DFT results

r2SCAN + T-matrix and Boltzmann transport predicts that a manganese dopant on a carbon site in 3C-SiC in F-43m, cubic (1 × 10²⁰ defects per cm³ in the +2 charge state, 3 unpaired spins each, manganese displaced to an interstitial-like position next to its vacated site, excluding scattering by free carriers) (remark: this method missed its lab check on dopants that give free carriers; leaves out scattering by the defect's spin or reorientation; may not be converged in the phonon mesh) has a lattice thermal conductivity at room temperature with defect scattering from the mass difference only of 279 W m-1 K-1.
PBEsol (partly with r2SCAN force constants) + T-matrix and Boltzmann transport predicts that interstitial Co in C in Fd-3m (charge -1, no free-carrier scattering, 1e20 defects/cm³) (remark: the same calculation in r2SCAN missed its lab check on dopants that give free carriers; from a small supercell, whose images affect the defect strongly) has a lattice thermal conductivity (T = 300 K, boundary mean free path Λb = 20 nm) of 56.3 W m-1 K-1, a lattice thermal conductivity (T = 300 K, boundary mean free path Λb = 100 nm) of 127 W m-1 K-1 and a lattice thermal conductivity (T = 300 K, boundary mean free path Λb = 1000 nm) of 199 W m-1 K-1.